First-principles data

PBE+D3(BJ) gives MgCdCl4 in C2/m, no. 12 an average electron effective mass of 0.45 m_e.